Task: estimate the PBEsol result for NaBeP in P-6m2.
Answer: bulk modulus B0 53 GPa

Task: estimate the PBEsol result for the lead beryllium zinc selenide PbBe2ZnSe4 in Pm.
Answer: theoretical minimum vertical band gap 1.107 eV

Task: estimate the r2SCAN result for intermetallic W2Al in I4/mmm (remark: doubtful: the average over energy may be far from the value at the Fermi level itself, and can even change the other way).
Answer: electronic density of states near the Fermi level (within about 0.4 eV) 0.599 states/eV per atom

Q: What does r2SCAN50 give for the beryllium mercury cadmium telluride BeHgCdTe3 in Imm2?
A: The theoretical band gap is 3.54 eV.

Task: estimate the r2SCAN result for InAl2BP4 in Amm2 (remark: without LO-TO splitting).
Answer: highest-frequency Γ mode without LO–TO splitting 587 cm^-1

Task: estimate the AM05 result for In5NP2As2 in R3m (-2.4% biaxial strain in the (0001) plane).
Answer: strain-induced change in total energy 11.55 meV atom⁻¹ and mean biaxial stress (tension positive) -3.168 GPa

Q: What does r2SCAN give for SnGe5 in P3m1 (at 1.5 GPa)?
A: The wavenumber of the lowest-lying optical phonon at the Brillouin zone centre (negative if imaginary) is 47.93 cm^-1.

Task: estimate the PBEsol result for VMoN in P31m.
Answer: room-temperature resistivity 48.9 μΩ·cm

Q: What does r2SCAN+D3(BJ) give for BeZn3SeTeS2 in Pmm2?
A: The largest normal-mode wavenumber at the simulation cell's Brillouin-zone center is 509.0 cm^-1 and the BeZn3SeTe3–BeZn3SeS3 mixing energy (Pmm2 endmembers as reference) is 36.81 meV atom⁻¹.

Task: estimate the SevenNet-l3i5 (machine-learned potential) result for the cesium iridium oxide CsIrO2 in P-3m1.
Answer: C44 15.55 GPa and νH 0.366

Task: estimate the PBEsol+SOC result for the europium zinc silicide EuZnSi in P63/mmc.
Answer: electronic density of states near the Fermi level (within about 0.2 eV) 1.726 states/eV per atom, largest atomic spin magnetic moment 6.470 μB and maximum absolute site-resolved orbital moment m_orb 0.479 μB

Q: What does BLYP give for HgPbSn2Te4 in P2/m (remark: doubtful)?
A: The electronic density of states near the Fermi level (within about 0.2 eV) is 0.339 states/eV per atom.

Task: estimate the GAM result for KAlSi in P-6m2.
Answer: bulk modulus B0 34 GPa

Q: What does r2SCAN give for intermetallic Ga2Al in P4/mmm?
A: The bulk resistivity × MFP, c direction is 6.361 10⁻¹⁶ Ω m².

Q: What does PBEsol give for the magnesium cadmium sulfide MgCdS2 in P-4m2 (-3.6% isotropic strain within the (001) plane)?
A: The volume is 23.0 Å³/atom.

Task: estimate the r2SCAN+rVV10 result for RbMgSbCl6 in P312.
Answer: volume 30.7 Å³/atom